Computed values

LAK on r²SCAN geometries gives an O atom (bonded to 1 In, 1 Ga and 2 Zn; 4.00 Å from the defect) at an O vacancy (charge +2; the missing O was bonded to 2 In and 1 Ga; nearest metals Ga at 1.8 Å, In at 2.0 Å, In at 2.5 Å, In at 3.4 Å and Zn at 3.5 Å) in amorphous In-Ga-Zn-O (In:Ga:Zn = 3:1:1) (remark: such values missed their lab check; a learned potential made the glass; includes a lasting rearrangement of the glass) an oxygen-17 quadrupolar coupling C_Q of -2.73 MHz. HSE06 on r²SCAN geometries gives a Zn atom (bonded to 3 O at 1.85 to 1.89 Å) in amorphous In-Ga-Zn-O (In:Ga:Zn = 1:3:6) (quenched structure 5, no defects) (remark: such values missed their lab check; a learned potential made the glass) a zinc-67 quadrupolar coupling C_Q of 61.1 MHz. r²SCAN+rVV10//rev-vdW-DF2 predicts that the reaction AlH2(acac)* → AlH2* + acac* on Al/Cu-terminated θ-CuAl2(101) (acac: acetylacetonate) (remark: the same calculation in rev-vdW-DF2 missed its lab check; DFT didn't follow the whole path) has an ETS − EIS, with the adsorbed reactant as initial state of 1.15 eV and an Ea,app (from the gas-phase reactant) of -0.72 eV. PBEsol predicts that the band of the Zr-O stretch of OH bonded to Zr (mixed with the bend of OH bonded to Zr; 2 modes per cell) at the reacting site before the step Zr-O-H* + HfCl4 → Zr-O-HfCl3* + HCl (earlier: ZrCl4 binds at O-H and loses Cl as HCl, then H2O replaces the grafted group's Cl with OH, releasing HCl (three times)) on SiO2(101) (α-cristobalite, 4.9 single silanols/nm²) (computational cell 1.6 nm² in area) has a mean length of the bonds involved in the stretch of 2.042 angstrom. RPBE gives diffusive transport of aluminum along the Σ3[1-10](112) symmetric tilt GB in iridium (fcc) (remark: the same calculation in r2SCAN missed its lab check; may depend on the cell's width) an activation energy difference relative to bulk diffusion, along the easiest direction of -1.17 eV and a lowest grain-boundary diffusion activation energy relative to bulk, including the segregation energy of -1.26 eV. r²SCAN on HSE06 geometries predicts that V_{In}-W_{In} in bixbyite indium(III) oxide (space group Ia-3, cubic) (charge +1, spin 1/2, on the In site with 6 O at a mean 2.18 Å and the In site with 6 O at a mean 2.19 Å, about C1 symmetry, nucleus: O with 3 In at 2.16 to 2.30 Å, with the most spin) (remark: this charge is never the stable one; in a test radical the isotropic part was over 25% off the all-electron value) has a ¹⁷O A_iso of -90.3 MHz and an anisotropic part b of the ¹⁷O hyperfine interaction (A∥ = a_iso + 2b) of -117 MHz. rev-vdW-DF2 gives Ru(Me-amd)2 adsorbed on Al/Ru-terminated RuAl(110) (Me-amd: N,N'-dimethylacetamidinate) an adsorbate C–C bond length of 1.51 angstrom. HSE06 predicts that a Rh_{Hf} center in ordered Hf0.5Zr0.5O2 (space group Pc, monoclinic) (total magnetic moment 1 μB for q = -2 and 0 μB for q = -3, metastable configuration at q = -3) has a (2-/3-) level relative to the valence band maximum of 4.61 eV and a (2-/3-) level's depth below the conduction band minimum of 1.01 eV. optB88-vdW//rev-vdW-DF2 gives Si2Cl6/acac-covered CoSi2(111) (Si-terminated, 3.4 acac/nm²) (1.49 nm² cell, acac: acetylacetonate) (remark: the same calculation in rev-vdW-DF2 missed its lab check on clean surfaces; the surface itself rearranges; the layer rearranges into a lower form than its reference; the layer has a lower arrangement that the search missed) a chemisorption or physisorption energy (negative if bound) of -0.65 eV. r²SCAN + one-dimensional multiphonon theory with HSE06 coupling predicts that a P_{O} center in monoclinic gallium(III) oxide (oxygen site having 3 gallium neighbours, mean distance 1.91 Å, excess of spin-up over spin-down worth 1 μB at charge 0 and 0 μB at charge -1) (remark: one charge is never the lowest (negative U); depends on where the coupling is taken; such values missed their lab check badly, and real capture can be far faster) has a σn (direct multiphonon, 300 K, q = 0) of 3.4e-15 cm². r²SCAN+rVV10 gives the etch step (*Ge)(*GeH)2Ge• + Cl2(g) → (*Ge)(*GeH)2GeCl + Cl(g) (the dangling bond taking Cl from Cl2) on Ge(110), with one H on each top Ge atom (1.36 nm² cell) (remark: not checked against measurements; other bonds change too) a desorption energy E_des of the volatile product of 1.55 eV. LDA on r²SCAN+rVV10 geometries gives a shorted capacitor of wurtzite Al0.67Sc0.33N (0001) between Mo(110) electrodes (8 cation planes thick, ordered alloy with zigzag chains of the rarer cation, bcc Mo strained to fit the film, single domain, with Si in place of all the outermost cations at its top interface, polarized toward the top interface) (remark: not checked against measurements) an out-of-plane internal field E_int in the film (positive if parallel to the polarization) of 5.1 MV/cm.